TaNb4C5 [Immm] | DFT-r2SCAN | DOS at EF 0.35 per eV per atom
Sc7Au2S2 [Imm2] | DFT-r2SCAN | DOS at EF 0.59 per eV per atom
Mg3RhAg2In3 [P-62m, no. 189] | DFT-r2SCAN | DOS at EF 0.28 per eV per atom
Ni2PtAl [I-4m2, no. 119] | DFT-r2SCAN | DOS at EF 1.16 per eV per atom
RuPtGaAl [F-43m, no. 216] | DFT-r2SCAN | DOS at EF 0.32 per eV per atom
Pd3Pt4Cu [C2/m, no. 12] | DFT-r2SCAN | DOS at EF 1.33 per eV per atom
TaZn8 [I4/mmm, no. 139] | DFT-r2SCAN | DOS at EF 0.40 per eV per atom
Ti3PtN [I4/mcm, no. 140] | DFT-r2SCAN | DOS at EF 0.48 per eV per atom
Y2FeB10 [Pbam, no. 55] | DFT-r2SCAN | DOS at EF 0.13 per eV per atom
Y7Pt3 [P6_3mc, no. 186] | DFT-r2SCAN | DOS at EF 1.13 per eV per atom
MgCo2B2 [Fddd] | DFT-r2SCAN | DOS at EF 0.086 per eV per atom
Rb3Pa2USe6 [C2/m] | r²SCAN+rVV10 | DOS at EF 0.59 per eV per atom